short-circuited TiN(111)/Hf0.5Zr0.5O2(001)/TiN(111) capacitor with a polar Pca2_1 film and Ti-terminated electrodes, ordered-alloy film 8 cation planes thick, rock-salt TiN strained to match it, abrupt single-domain model, polarization from the cubic fluorite reference, top interface with Al taking the metal sites of the electrode's first plane, P pointing away from the top interface; LDA on r2SCAN+rVV10 geometries (remark: not checked against measurements; the film became distorted at an interface); out-of-plane internal field E_int in the film (positive if parallel to the polarization) -1.8 MV/cm
shorted capacitor of tetragonal (P42/nmc) HfO2 (100) between RuAl(110) electrodes, 8 cation planes thick, clamped to the polar phase's lattice, pseudocubic indices, fourfold axis in the plane along the polar phase's long axis, CsCl-type RuAl strained to fit the film, abrupt single-domain model; PBEsol on r2SCAN+rVV10 geometries (remark: not checked against measurements; the film's middle turned polar); electric field across the film thickness (magnitude) 0.9 MV/cm
short-circuited Ta(111)/wurtzite Al0.86B0.14N(0001)/Ta(111) capacitor, film 8 cation planes thick with zigzag-chain ordering of the minority cation, bcc Ta electrode strained to the film's in-plane lattice, monodomain; RPBE on r2SCAN+rVV10 geometries (remark: not checked against measurements; an electrode reconstructed; an interface reacted); out-of-plane internal field E_int in the film (positive if parallel to the polarization) -2.0 MV/cm
ferroelectric o-phase (Pca21) ZrO2 (001) layer between two grounded Au (111) contacts, thickness 8 cation planes, fcc-Au strained in plane to the ferroelectric, atomically sharp interfaces, monodomain, polarization with respect to the cubic fluorite phase; TASK on r2SCAN+rVV10 geometries (remark: not checked against measurements; an electrode reconstructed); out-of-plane internal field E_int in the film (positive if parallel to the polarization) 1.0 MV/cm